{"compound": "amorphous Al2O3 with 7.2 OH per nm²", "system": "MoO2Cl2 adsorbed on a full inhibitor layer of HCOOH (bound by HCOOH + OH* → CHO2* + H2O; 4.5 per nm²), less one molecule per cell,, 1.11 nm² cell", "method": "transition-state theory on HSE06-D3(BJ)//r2SCAN+rVV10", "remark": "not checked against measurements; one patch of a glass that a learned potential made; the slab has a lower form; with estimated vibrations", "kB T² d ln k_des/dT for molecular desorption at 400 °C [eV]": 0.81, "250 °C rate constant for desorption as the intact molecule, as log10(k/s⁻¹)": 9.5, "400 °C rate constant for desorption as the intact molecule, as log10(k/s⁻¹)": 11.2, "550 °C rate constant for desorption as the intact molecule, as log10(k/s⁻¹)": 12.3}
{"compound": "clean copper (111) surface", "system": "tetrakis(ethylmethylamido)hafnium adsorbed on a full inhibitor layer of acetylacetone (enol) (bound by Hacac → C5H7O2* + ½ H2; 2.7 per nm²), less one molecule per cell,, 1.48 nm² cell", "method": "transition-state theory on r2SCAN+rVV10", "remark": "not checked against measurements; with estimated vibrations", "kB T² d ln k_des/dT for molecular desorption at 250 °C [eV]": 1.06, "log₁₀ of the Arrhenius prefactor for desorption of the intact molecule, in s⁻¹, at 250 °C": 20.4, "150 °C rate constant for desorption as the intact molecule, as log10(k/s⁻¹)": 7.8, "250 °C rate constant for desorption as the intact molecule, as log10(k/s⁻¹)": 10.2, "350 °C rate constant for desorption as the intact molecule, as log10(k/s⁻¹)": 11.9}
{"compound": "amorphous Ta2O5 with 4.7 OH/nm²", "system": "bis(ethylcyclopentadienyl)ruthenium adsorbed on a full inhibitor layer of bis(dimethylamino)dimethylsilane (bound by SiMe2(NMe2)2 + H* → SiC4H12N* + C2H7N; 3.1 per nm²), less one molecule per cell,, 1.27 nm² cell", "method": "transition-state theory on ωB97M-V//r2SCAN+rVV10", "remark": "not checked against measurements; one patch of a glass that a learned potential made; the slab has a lower form; with estimated vibrations", "kB T² d ln k_des/dT for molecular desorption at 250 °C [eV]": 0.73, "150 °C rate constant for desorption as the intact molecule, as log10(k/s⁻¹)": 9.5, "250 °C rate constant for desorption as the intact molecule, as log10(k/s⁻¹)": 11.2, "350 °C rate constant for desorption as the intact molecule, as log10(k/s⁻¹)": 12.3}
{"compound": "clean tungsten (110) surface", "system": "butyl(dimethylamino)dimethylsilane adsorbed, 1.13 nm² cell", "method": "transition-state theory on r2SCAN+rVV10", "remark": "crowded by its periodic images", "kB T² d ln k_des/dT for molecular desorption at 250 °C [eV]": 1.71, "log₁₀ of the Arrhenius prefactor for desorption of the intact molecule, in s⁻¹, at 250 °C": 20.3, "150 °C rate constant for desorption as the intact molecule, as log10(k/s⁻¹)": -0.1, "250 °C rate constant for desorption as the intact molecule, as log10(k/s⁻¹)": 3.9, "350 °C rate constant for desorption as the intact molecule, as log10(k/s⁻¹)": 6.5, "450 °C rate constant for desorption as the intact molecule, as log10(k/s⁻¹)": 8.4}
{"compound": "amorphous SiO2 with 4.1 OH/nm²", "system": "Mo(C6H6)2 adsorbed on a full inhibitor layer of (dimethylamino)trimethylsilane (bound by SiMe3(NMe2) + H* → SiC3H9* + C2H7N; 2.8 per nm²), less one molecule per cell,, 1.45 nm² cell", "method": "transition-state theory on optB88-vdW//r2SCAN+rVV10", "remark": "not checked against measurements; a structure isn't fully relaxed; one patch of a glass that a learned potential made; the slab has a lower form; with estimated vibrations", "kB T² d ln k_des/dT for molecular desorption at 250 °C [eV]": 0.82, "150 °C rate constant for desorption as the intact molecule, as log10(k/s⁻¹)": 6.6, "250 °C rate constant for desorption as the intact molecule, as log10(k/s⁻¹)": 8.5, "350 °C rate constant for desorption as the intact molecule, as log10(k/s⁻¹)": 9.8}
{"compound": "amorphous HfO2 with 6.7 OH/nm²", "system": "bis(ethylcyclopentadienyl)ruthenium adsorbed on a full inhibitor layer of bis(dimethylamino)dimethylsilane (bound by SiMe2(NMe2)2 + H* → SiC4H12N* + C2H7N; 1.7 per nm²), 1.19 nm² cell", "method": "transition-state theory on r2SCAN+rVV10", "remark": "not checked against measurements; one patch of a glass that a learned potential made; with estimated vibrations", "kB T² d ln k_des/dT for molecular desorption at 250 °C [eV]": 0.68, "log₁₀ of the Arrhenius prefactor for desorption of the intact molecule, in s⁻¹, at 250 °C": 18.2, "150 °C rate constant for desorption as the intact molecule, as log10(k/s⁻¹)": 10.1, "250 °C rate constant for desorption as the intact molecule, as log10(k/s⁻¹)": 11.7, "350 °C rate constant for desorption as the intact molecule, as log10(k/s⁻¹)": 12.7}
{"compound": "NH2/NH3-terminated AlN(0001), with NH2 on 3/4 and NH3 on 1/4 of the topmost Al atoms", "system": "MoF6 adsorbed, 1.00 nm² cell", "method": "transition-state theory on HSE06-D3(BJ)//r2SCAN+rVV10", "remark": "not checked against measurements; includes a surface proton's move; the polar slab has an unscreened field", "kB T² d ln k_des/dT for molecular desorption at 250 °C [eV]": 1.47, "150 °C rate constant for desorption as the intact molecule, as log10(k/s⁻¹)": 1.8, "250 °C rate constant for desorption as the intact molecule, as log10(k/s⁻¹)": 5.1, "350 °C rate constant for desorption as the intact molecule, as log10(k/s⁻¹)": 7.4, "450 °C rate constant for desorption as the intact molecule, as log10(k/s⁻¹)": 9.0}
{"compound": "bare TiN(100)", "system": "MoO2Cl2 adsorbed on a full inhibitor layer of hexamethyldisilazane (bound by SiMe3(NHSiMe3) → Si2C6H18N* + ½ H2; 1.7 per nm²), 1.78 nm² cell", "method": "transition-state theory on r2SCAN+rVV10", "remark": "not checked against measurements; its electronic state is in doubt; with estimated vibrations", "kB T² d ln k_des/dT for molecular desorption at 400 °C [eV]": 3.62, "log₁₀ of the Arrhenius prefactor for desorption of the intact molecule, in s⁻¹, at 400 °C": 19.1, "250 °C rate constant for desorption as the intact molecule, as log10(k/s⁻¹)": -15.8, "400 °C rate constant for desorption as the intact molecule, as log10(k/s⁻¹)": -8.0, "550 °C rate constant for desorption as the intact molecule, as log10(k/s⁻¹)": -3.1}
{"compound": "amorphous Si3N4 with 4.3 NH2 and 4.3 NH per nm²", "system": "dimethylbis(methylcyclopentadienyl)hafnium adsorbed, 2.33 nm² cell", "method": "transition-state theory on optB88-vdW//r2SCAN+rVV10", "remark": "not checked against measurements; one patch of a glass that a learned potential made; the slab has a lower form", "kB T² d ln k_des/dT for molecular desorption at 250 °C [eV]": 0.89, "150 °C rate constant for desorption as the intact molecule, as log10(k/s⁻¹)": 7.2, "250 °C rate constant for desorption as the intact molecule, as log10(k/s⁻¹)": 9.3, "350 °C rate constant for desorption as the intact molecule, as log10(k/s⁻¹)": 10.6, "450 °C rate constant for desorption as the intact molecule, as log10(k/s⁻¹)": 11.6}
{"compound": "bare Mo(110)", "system": "phenol adsorbed, 1.12 nm² cell", "method": "transition-state theory on rev-vdW-DF2//r2SCAN+rVV10", "remark": "this method missed its lab check on desorption", "kB T² d ln k_des/dT for molecular desorption at 250 °C [eV]": 2.71, "150 °C rate constant for desorption as the intact molecule, as log10(k/s⁻¹)": -13.6, "250 °C rate constant for desorption as the intact molecule, as log10(k/s⁻¹)": -7.4, "350 °C rate constant for desorption as the intact molecule, as log10(k/s⁻¹)": -3.3, "450 °C rate constant for desorption as the intact molecule, as log10(k/s⁻¹)": -0.3}
{"compound": "clean ruthenium (0001) surface", "system": "bis(2,4-dimethylpentadienyl)ruthenium adsorbed on a full inhibitor layer of (dimethylamino)trimethylsilane (bound by SiMe3(NMe2) → SiC5H14N* + ½ H2; 1.9 per nm²), less one molecule per cell,, 1.57 nm² cell", "method": "transition-state theory on rev-vdW-DF2//r2SCAN+rVV10", "remark": "not checked against measurements; the inhibitors move aside, over an unknown barrier; with estimated vibrations", "kB T² d ln k_des/dT for molecular desorption at 250 °C [eV]": 1.86, "150 °C rate constant for desorption as the intact molecule, as log10(k/s⁻¹)": -2.5, "250 °C rate constant for desorption as the intact molecule, as log10(k/s⁻¹)": 1.7, "350 °C rate constant for desorption as the intact molecule, as log10(k/s⁻¹)": 4.6}
{"compound": "hydroxylated m-ZrO2(-111) with 4.5 × 10¹⁴ bridging OH/cm²", "system": "pyridine adsorbed, 1.33 nm² cell", "method": "transition-state theory on HSE06-D3(BJ)//r2SCAN+rVV10", "remark": "not checked against measurements; includes a rearrangement of the surface", "kB T² d ln k_des/dT for molecular desorption at 250 °C [eV]": 1.23, "150 °C rate constant for desorption as the intact molecule, as log10(k/s⁻¹)": 2.2, "250 °C rate constant for desorption as the intact molecule, as log10(k/s⁻¹)": 5.1, "350 °C rate constant for desorption as the intact molecule, as log10(k/s⁻¹)": 7.0, "450 °C rate constant for desorption as the intact molecule, as log10(k/s⁻¹)": 8.3}
{"compound": "OH-covered wurtzite CoO(0001) (5.7 bridging OH/nm²) as a model for the native oxide on Co", "system": "HfCl4 adsorbed, 1.40 nm² cell", "method": "transition-state theory on HSE06-D3(BJ)//r2SCAN+rVV10", "remark": "not checked against measurements; includes a rearrangement of the surface", "kB T² d ln k_des/dT for molecular desorption at 250 °C [eV]": 3.19, "150 °C rate constant for desorption as the intact molecule, as log10(k/s⁻¹)": -20.9, "250 °C rate constant for desorption as the intact molecule, as log10(k/s⁻¹)": -13.6, "350 °C rate constant for desorption as the intact molecule, as log10(k/s⁻¹)": -8.7, "450 °C rate constant for desorption as the intact molecule, as log10(k/s⁻¹)": -5.2}